First-principles data

r2SCAN on r2SCAN+rVV10 geometries predicts that a surface Hf atom (bonded to 4 O, and to N of the adsorbate; 0.7 Å below the adsorbate-free surface's top heavy atom) beside intact adsorbed SiMe2(NMe2)2 on bare monoclinic HfO2(001) (coverage 0.95 per nm²) (remark: the surface is metastable, as it has a lower form; a bond of the surface opens) has a net Bader charge of the hafnium atom in the ground state of 2.54 e and a final-state partial charge on Hf from Bader analysis, including the charge of the core hole of 2.67 e.